CeTaN3 (space group Pnma)
functional: r²SCAN
crystal density: 9.54 g cm⁻³
energy of cohesion: 6.80 eV per atom

Na2BaSbH (space group P4/mbm, tetragonal)
functional: HSEsol
volume: 26.6 Å³ per atom

LiMgVO4 (space group Cmcm, orthorhombic)
functional: r2SCAN+U
oxidative decomposition voltage relative to lithium metal: 3.91 V
reductive stability limit versus lithium metal: 2.43 V
Qox (first step, Li extraction): 183 mAh/g
Q_red (first step, Li uptake): 147 mAh/g

Ba3GaGeH5 (space group R3m, rhombohedral)
functional: r²SCAN
magnetic moment: 0.00 Bohr magnetons per atom

FeClF2 (space group P42/mnm, tetragonal)
functional: r²SCAN
maximum on-site magnetic moment: 3.89 μB
volume magnetization μ0M: 0.00 T
E(lowest non-FM order) − E(FM): -115 meV per magnetic atom

V(OH)2 (space group P-3m1, trigonal)
functional: r²SCAN
volume: 8.2 Å³ per atom

Ti2TcIn (space group Fm-3m, cubic)
functional: r²SCAN
bulk elastic modulus: 161 GPa

Mg2NiCo2O5 (space group P-1, triclinic), element: Co
functional: PBEsol+U+V
mean U_LR: 6.87 eV
mean extended Hubbard parameter V for metal–ligand pairs (linear response): 0.62 eV
d-projected weight at the valence-band maximum (VBM) within PBEsol+U+V: 16 %